Calculated properties

| Crystal | Space group | Case | Theory | Average DOS within approximately ±0.2 eV of the Fermi level [states/eV per atom] |
|---|---|---|---|---|
| tetragonal GePdPt | P4/nmm, tetragonal | (1 0 0) facet, 7.7 Å film | DFT (r2SCAN) | 0.391 |